Computed values

Within DFT-r2SCAN, RbLaTc2O6 (space group Pmma, no. 51) is found to have a crystallographic density Dx of 6.79 g/cm3, a signed distance to the hull of all other phases (positive above) of -50 meV atom⁻¹ and a cohesive energy of the solid of 5.72 eV atom⁻¹.

Within DFT-r2SCAN, V5O12 (space group P-1, no. 2) is found to have a crystallographic density Dx of 3.80 g/cm3, a signed distance to the hull of all other phases (positive above) of 44 meV atom⁻¹ and a cohesive energy of the solid of 5.84 eV atom⁻¹.

Within DFT-r2SCAN, La2Ru3Ge5 (space group Ibam) is found to have a crystallographic density Dx of 8.40 g/cm3, a signed distance to the hull of all other phases (positive above) of 14 meV atom⁻¹, a cohesive energy of the solid of 5.30 eV atom⁻¹ and a density of states at the Fermi level of 0.18 per eV per atom.

Within r2SCAN+U, CrV2O5 (space group Cc) is found to have a crystallographic density Dx of 4.78 g/cm3.

Y2Ir3Si5 (space group Ibam) was studied in DFT-r2SCAN, where its crystallographic density Dx equals 9.00 g/cm3, its signed distance to the hull of all other phases (positive above) equals -43 meV atom⁻¹, its cohesive energy of the solid equals 6.34 eV atom⁻¹ and its density of states at the Fermi level equals 0.33 per eV per atom.

Within DFT-PBE, RbTbTe2 (space group R-3m, no. 166) is found to have a crystallographic density Dx of 5.43 g/cm3 and a signed distance to the hull of all other phases (positive above) of -126 meV atom⁻¹.

Within r2SCAN+U+rVV10, LiMnTiI6 (space group P312, no. 149) is found to have a crystallographic density Dx of 4.80 g/cm3 and a signed distance to the hull of all other phases (positive above) of -3 meV atom⁻¹.

Within r2SCAN+rVV10, ArK2Te (space group Fm-3m, no. 225) is found to have a crystallographic density Dx of 2.90 g/cm3, a signed distance to the hull of all other phases (positive above) of 11 meV atom⁻¹ and a cohesive energy of the solid of 2.01 eV atom⁻¹.